Simulation summary

Task: estimate the RPBE result for the L10 AuAg (101) surface.
Answer: E$_{ad}$ of S using RPBE -0.17 eV

Task: estimate the RPBE result for the (20-1) surface of WAs2 (C2/m).
Answer: E$_{ad}$ of S using RPBE -0.30 eV